{"compound": "In₂AsSe", "space_group": "P4/mmm", "method": "r²SCAN", "rigidity modulus [GPa]": 38, "Young's modulus [GPa]": 97}
{"compound": "ordered inverse spinel MgGa₂O₄", "space_group": "P4₁22", "method": "r²SCAN", "rigidity modulus [GPa]": 101, "Young's modulus [GPa]": 259}
{"compound": "HfMoN", "space_group": "P4/nmm", "method": "r²SCAN", "rigidity modulus [GPa]": 157, "Young's modulus [GPa]": 395}
{"compound": "orthorhombic BiCrO₃", "method": "r2SCAN+rVV10", "rigidity modulus [GPa]": 88, "Young's modulus [GPa]": 230}
{"compound": "KLiZnO2", "space_group": "C2/m", "method": "r²SCAN", "rigidity modulus [GPa]": 36, "Young's modulus [GPa]": 92}
{"compound": "Li2HgSiO4", "space_group": "Pmn21", "method": "r²SCAN", "rigidity modulus [GPa]": 42, "Young's modulus [GPa]": 108}
{"compound": "fergusonite TbNbO₄", "method": "r²SCAN", "rigidity modulus [GPa]": 63, "Young's modulus [GPa]": 167}
{"compound": "GdMoO4Cl", "space_group": "C2/m", "method": "r²SCAN", "rigidity modulus [GPa]": 21, "Young's modulus [GPa]": 58}
{"compound": "BaBi₂O₄", "space_group": "C2/m", "method": "r²SCAN", "rigidity modulus [GPa]": 12, "Young's modulus [GPa]": 30}
{"compound": "TaW₄", "space_group": "I4/m", "method": "r²SCAN", "rigidity modulus [GPa]": 137, "Young's modulus [GPa]": 355, "observed": "Ta0.2W0.8 (alloy, Im-3m): Young's modulus = 321 GPa (polycrystal, powder metallurgy, read from smoothed curve)"}
{"compound": "NbIrZn", "space_group": "Pnma", "method": "r²SCAN", "rigidity modulus [GPa]": 57, "Young's modulus [GPa]": 153}
{"compound": "WPd₇", "space_group": "I4/mmm", "method": "r²SCAN", "rigidity modulus [GPa]": 77, "Young's modulus [GPa]": 205}
{"compound": "Mg₂CdZnSe₄", "space_group": "I-42m", "method": "r2SCAN+rVV10", "rigidity modulus [GPa]": 19, "Young's modulus [GPa]": 50}
{"compound": "MgZr(BO₃)₂", "space_group": "R-3", "method": "r²SCAN", "rigidity modulus [GPa]": 82, "Young's modulus [GPa]": 209}
{"compound": "WGa₁₅Si₈Te₈", "space_group": "C2", "method": "r2SCAN+rVV10", "rigidity modulus [GPa]": 32, "Young's modulus [GPa]": 81}
{"compound": "Co₆H", "space_group": "P-31m", "method": "r²SCAN", "rigidity modulus [GPa]": 108, "Young's modulus [GPa]": 278}